Calculated properties

With MEAM (force field), we obtain for FePd (space group P63/mmc) a polycrystalline shear modulus in the Voigt-Reuss-Hill approximation of 48.43 GPa, a Hill Young's modulus EH of 132.9 GPa, a C11 of 286.0 GPa, a C12 of 160.9 GPa, a C13 of 124.6 GPa and a C33 of 206.4 GPa.
Calculations on SnSb2S2Te2 (space group R3m) with optB88-vdW yield a polycrystalline shear modulus in the Voigt-Reuss-Hill approximation of 19.17 GPa, a Hill Young's modulus EH of 48.53 GPa, a C11 of 78.49 GPa, a C12 of 24.36 GPa, a C13 of 22.96 GPa and a C33 of 36.18 GPa.
Calculations on Cd3Zn3Se3Te2S (space group Cm) with Stillinger-Weber (force field) yield a polycrystalline shear modulus in the Voigt-Reuss-Hill approximation of 30.32 GPa, a Hill Young's modulus EH of 78.20 GPa, a maximum zone-centre vibrational frequency of the computational cell of 407.1 cm-1 and an alloy formation enthalpy from the R3m parent compounds CdZnSeTe and CdZnSeS of -2.573 meV per atom.
Calculations on ordered PbS0.2Se0.4Te0.4 (space group R3m) with MACE-MPA-0 (machine-learned potential) yield a polycrystalline shear modulus in the Voigt-Reuss-Hill approximation of 21.45 GPa, a Hill Young's modulus EH of 55.01 GPa, a C11 of 68.88 GPa, a C12 of 24.52 GPa, a C13 of 32.81 GPa and a C33 of 60.58 GPa.
Calculations on HfSc3N4 (space group Pm-3m) with r2SCAN meta-GGA yield a polycrystalline shear modulus in the Voigt-Reuss-Hill approximation of 185.2 GPa, a Hill Young's modulus EH of 439.8 GPa, a maximum zone-centre vibrational frequency of the computational cell of 549.1 cm-1, an alloy formation enthalpy from the Fm-3m parent compounds HfN and ScN of -75.13 meV per atom, a Poisson's ratio from the Hill-averaged bulk and shear moduli of 0.187 and an aggregate compressional wave velocity VP of 8.446 km/s.
With GGA-PBEsol, we obtain for ordered BiOI0.25Br0.75 (space group Pm) a polycrystalline shear modulus in the Voigt-Reuss-Hill approximation of 19.29 GPa, a Hill Young's modulus EH of 48.97 GPa, a maximum zone-centre vibrational frequency of the computational cell of 478.7 cm-1, an alloy formation enthalpy from the Pnma parent compounds BiOBr and BiOI of 5.734 meV per atom, a Poisson's ratio from the Hill-averaged bulk and shear moduli of 0.269 and an aggregate compressional wave velocity VP of 2.791 km/s.
With MACE-MPA-0 (machine-learned potential), we obtain for LiMgZnMn3O8 (space group R3m) a polycrystalline shear modulus in the Voigt-Reuss-Hill approximation of 45.71 GPa, a Hill Young's modulus EH of 124.0 GPa, a C11 of 235.1 GPa, a C12 of 137.9 GPa, a C13 of 84.54 GPa and a C33 of 219.9 GPa.
Calculations on YInSc4N6 (space group Cmmm) with PET-MAD-S 1.6 (machine-learned potential) yield a polycrystalline shear modulus in the Voigt-Reuss-Hill approximation of 136.5 GPa, a Hill Young's modulus EH of 327.3 GPa, a maximum zone-centre vibrational frequency of the computational cell of 587.3 cm-1, an alloy formation enthalpy from the I4/mmm parent compounds YSc2N3 and InSc2N3 of -0.746 meV per atom, a Poisson's ratio from the Hill-averaged bulk and shear moduli of 0.199 and an aggregate compressional wave velocity VP of 8.260 km/s.
Calculations on ordered YTa0.5Nb0.5O4 (space group P1) with SevenNet-0 (machine-learned potential) yield a polycrystalline shear modulus in the Voigt-Reuss-Hill approximation of 67.44 GPa, a Hill Young's modulus EH of 176.1 GPa, a maximum zone-centre vibrational frequency of the computational cell of 747.2 cm-1 and an alloy formation enthalpy from the P21 parent compounds YNbO4 and YTaO4 of 0.613 meV per atom.
Calculations on InGaAlAs3 (space group P3m1) with GGA-PBEsol yield a polycrystalline shear modulus in the Voigt-Reuss-Hill approximation of 34.43 GPa, a Hill Young's modulus EH of 87.91 GPa, a C11 of 117.5 GPa, a C12 of 42.65 GPa, a C13 of 35.66 GPa and a C33 of 127.4 GPa.
With PET-OMat-S (machine-learned potential), we obtain for ordered ScTa0.5Nb0.5N2 (space group P-6m2) a polycrystalline shear modulus in the Voigt-Reuss-Hill approximation of 192.4 GPa, a Hill Young's modulus EH of 461.0 GPa, a C11 of 527.9 GPa, a C12 of 141.1 GPa, a C13 of 116.3 GPa and a C33 of 490.4 GPa.
With MACE-MPA-0 (machine-learned potential), we obtain for SnGeSeTe (space group R3m) a polycrystalline shear modulus in the Voigt-Reuss-Hill approximation of 13.57 GPa, a Hill Young's modulus EH of 35.11 GPa, a Poisson's ratio from the Hill-averaged bulk and shear moduli of 0.294, an aggregate compressional wave velocity VP of 2.838 km/s, a transverse acoustic velocity vT in polycrystalline form of 1.533 km/s and a Debye temperature derived from elastic moduli of 166.6 K.
Calculations on HfGeSi4N8 (space group Pm) with MACE-MPA-0 (machine-learned potential) yield a polycrystalline shear modulus in the Voigt-Reuss-Hill approximation of 66.49 GPa, a Hill Young's modulus EH of 178.0 GPa, a maximum zone-centre vibrational frequency of the computational cell of 979.7 cm-1, an alloy formation enthalpy from the Pm parent compounds GeSi2N4 and HfSi2N4 of 15.85 meV per atom, a Poisson's ratio from the Hill-averaged bulk and shear moduli of 0.339 and an aggregate compressional wave velocity VP of 7.567 km/s.
With PET-OMat-S+D3(BJ) (machine-learned potential), we obtain for ordered HfSe1.5S0.5 (space group Cm) a polycrystalline shear modulus in the Voigt-Reuss-Hill approximation of 27.06 GPa and a Hill Young's modulus EH of 65.59 GPa.
With MACE-MPA-0 (machine-learned potential), we obtain for Hf2Co3GeSi3 (space group Amm2) a polycrystalline shear modulus in the Voigt-Reuss-Hill approximation of 55.72 GPa, a Hill Young's modulus EH of 150.1 GPa, a maximum zone-centre vibrational frequency of the computational cell of 356.3 cm-1, a Poisson's ratio from the Hill-averaged bulk and shear moduli of 0.347, an aggregate compressional wave velocity VP of 5.124 km/s and a transverse acoustic velocity vT in polycrystalline form of 2.483 km/s.
Calculations on LaYNb2O8 (space group C2) with r2SCAN meta-GGA yield a polycrystalline shear modulus in the Voigt-Reuss-Hill approximation of 53.16 GPa, a Hill Young's modulus EH of 140.6 GPa, a maximum zone-centre vibrational frequency of the computational cell of 806.6 cm-1, an alloy formation enthalpy from the C2/c parent compounds LaNbO4 and YNbO4 of 13.51 meV per atom, a Poisson's ratio from the Hill-averaged bulk and shear moduli of 0.322 and an aggregate compressional wave velocity VP of 5.959 km/s.
Calculations on zinc-blende Si0.5Ge0.5 (space group F-43m) with GFN1-xTB (tight binding) yield a polycrystalline shear modulus in the Voigt-Reuss-Hill approximation of 39.33 GPa, a Hill Young's modulus EH of 100.7 GPa, a C11 of 114.7 GPa, a C12 of 57.28 GPa, a C44 of 48.59 GPa and a Poisson's ratio from the Hill-averaged bulk and shear moduli of 0.280.
Calculations on Mn2NiAuSb2 (space group R3m) with PET-OMat-S (machine-learned potential) yield a polycrystalline shear modulus in the Voigt-Reuss-Hill approximation of 28.48 GPa, a Hill Young's modulus EH of 77.18 GPa, a C11 of 124.7 GPa, a C12 of 68.56 GPa, a C13 of 67.66 GPa and a C33 of 141.4 GPa.
With PET-MAD-S 1.6 (machine-learned potential), we obtain for Hf3Nb5C5N3 (space group Amm2) a polycrystalline shear modulus in the Voigt-Reuss-Hill approximation of 149.6 GPa, a Hill Young's modulus EH of 376.4 GPa, a maximum zone-centre vibrational frequency of the computational cell of 647.7 cm-1, a Poisson's ratio from the Hill-averaged bulk and shear moduli of 0.258, an aggregate compressional wave velocity VP of 6.791 km/s and a transverse acoustic velocity vT in polycrystalline form of 3.879 km/s.
With PET-OMat-S (machine-learned potential), we obtain for YHfC4 (space group Pmmm) a polycrystalline shear modulus in the Voigt-Reuss-Hill approximation of 88.43 GPa and a Hill Young's modulus EH of 226.6 GPa.
Calculations on CrMo2B12 (space group Immm) with SevenNet-0 (machine-learned potential) yield a polycrystalline shear modulus in the Voigt-Reuss-Hill approximation of 111.2 GPa, a Hill Young's modulus EH of 290.2 GPa, a maximum zone-centre vibrational frequency of the computational cell of 819.9 cm-1 and an alloy formation enthalpy from the Immm parent compounds CrB4 and MoB4 of 42.24 meV per atom.
With PET-OMat-S (machine-learned potential), we obtain for Ga4Sb3As (space group P-43m) a polycrystalline shear modulus in the Voigt-Reuss-Hill approximation of 29.89 GPa, a Hill Young's modulus EH of 74.05 GPa, an alloy formation enthalpy from the F-43m parent compounds GaSb and GaAs of 17.33 meV per atom, a Poisson's ratio from the Hill-averaged bulk and shear moduli of 0.239, a Vickers hardness (empirical model) of 4.514 GPa and an aggregate compressional wave velocity VP of 4.071 km/s.
With PET-MAD-S 1.6 (machine-learned potential), we obtain for ordered AlP0.25Sb0.25As0.5 (space group Cm) a polycrystalline shear modulus in the Voigt-Reuss-Hill approximation of 37.41 GPa, a Hill Young's modulus EH of 94.08 GPa, a maximum zone-centre vibrational frequency of the computational cell of 404.8 cm-1, an alloy formation enthalpy from the Cm parent compounds Al4PAs3 and Al4PSb3 of 23.40 meV per atom, a Poisson's ratio from the Hill-averaged bulk and shear moduli of 0.258 and a Vickers hardness (empirical model) of 5.649 GPa.
Calculations on ordered Ba0.75Ca0.25TiO3 (space group Im-3m) with r2SCAN meta-GGA yield a polycrystalline shear modulus in the Voigt-Reuss-Hill approximation of 111.7 GPa, a Hill Young's modulus EH of 278.6 GPa and a maximum zone-centre vibrational frequency of the computational cell of 747.9 cm-1.